First-principles data

rhombohedral Bi₂Se₃, point defect Cuᵢ; r2SCAN+rVV10; Bader charge on Cu for defect charge state q = +1: 0.41 e